DFT results

r2SCAN+rVV10 with HSE06 band edges run on alpha-arsenic(III) selenide, Mn at an interstitial site (Mn_i), in the growth that favours it most, with chemical potentials relative to the elements of -1.76 eV for Mn (remark: a lower state may be missing; not checked against measurements) finished: formation energy E_f of the defect with charge +3 for a Fermi level at the top of the valence band = -0.39 eV, formation energy E_f of the defect with charge +2 for a Fermi level at the top of the valence band = -0.56 eV, formation energy E_f of the defect with charge +1 for a Fermi level at the top of the valence band = 0.75 eV, formation energy E_f of the defect with charge 0 for a Fermi level at the top of the valence band = 1.96 eV, formation energy E_f of the defect with charge -1 for a Fermi level at the top of the valence band = 3.35 eV, formation energy E_f of the defect with charge -2 for a Fermi level at the top of the valence band = 5.06 eV
r2SCAN+rVV10 with HSE06 band edges run on cristobalite-like germanium(IV) selenide (space group I-42d), N at an interstitial site (N_i), in the growth that favours it most, with chemical potentials relative to the elements of -1.03 eV for N (remark: a lower state may be missing; an unsure finite-size correction; not checked against measurements) finished: formation energy E_f of the defect with charge +3 for a Fermi level at the top of the valence band = 3.13 eV
r2SCAN with HSE06 band edges run on InAl3P4 (space group P-43m), Sb on P's site, an ordered alloy, in the growth that favours it most, with chemical potentials relative to the elements of 0 eV for Sb and -0.26 eV for P (remark: not checked against measurements) finished: formation energy E_f of the defect with charge +1 for a Fermi level at the top of the valence band = 0.81 eV, formation energy E_f of the defect with charge 0 for a Fermi level at the top of the valence band = 1.01 eV, formation energy with the Fermi level at midgap = 1.01 eV
r2SCAN+rVV10 with HSE06 band edges run on zinc telluride, Pd at an interstitial site (Pd_i), in the growth that favours it most, with chemical potentials relative to the elements of -0.44 eV for Pd (remark: a lower state may be missing; not checked against measurements) finished: formation energy E_f of the defect with charge +1 for a Fermi level at the top of the valence band = 1.09 eV, formation energy E_f of the defect with charge 0 for a Fermi level at the top of the valence band = 1.28 eV, formation energy with the Fermi level at midgap = 1.28 eV
r2SCAN with HSE06 band edges + a polaron self-interaction correction run on InAl3As4 (space group P-43m), substitutional Sr impurity at the In site (SrIn), an ordered alloy, in the growth that favours it most, with chemical potentials relative to the elements of -2.57 eV for Sr and -0.67 eV for In (remark: not checked against measurements) finished: formation energy E_f of the defect with charge 0 for a Fermi level at the top of the valence band = 2.85 eV
r2SCAN with HSE06 band edges run on lead zirconium oxide (space group Pbam), substitutional As impurity at the O site (AsO), on the 4e site with 2 Zr + 2 Pb neighbours at a mean 2.33 Å, in the growth that favours it most, with chemical potentials relative to the elements of -0.07 eV for As and -2.35 eV for O (remark: not checked against measurements) finished: formation energy E_f of the defect with charge +6 for a Fermi level at the top of the valence band = -6.28 eV, formation energy E_f of the defect with charge +5 for a Fermi level at the top of the valence band = -5.58 eV, formation energy E_f of the defect with charge +4 for a Fermi level at the top of the valence band = -3.70 eV, formation energy E_f of the defect with charge +2 for a Fermi level at the top of the valence band = 0.52 eV, formation energy E_f of the defect with charge +1 for a Fermi level at the top of the valence band = 2.65 eV, formation energy E_f of the defect with charge 0 for a Fermi level at the top of the valence band = 5.09 eV
r2SCAN with HSE06 band edges + a polaron self-interaction correction run on Aurivillius-phase SrBi2Ta2O9 (space group Cmc21), As on Ta's site, in the growth that favours it most, with chemical potentials relative to the elements of -0.15 eV for As and -5.87 eV for Ta (remark: not checked against measurements) finished: formation energy E_f of the defect with charge +1 for a Fermi level at the top of the valence band = 0.50 eV
r2SCAN with HSE06 band edges run on Al8SbAs7 (space group F-43m), interstitial K, an ordered alloy, in the growth that favours it most, with chemical potentials relative to the elements of -0.95 eV for K (remark: a lower state may be missing; not checked against measurements) finished: formation energy E_f of the defect with charge +1 for a Fermi level at the top of the valence band = 2.45 eV, formation energy with the Fermi level at midgap = 3.27 eV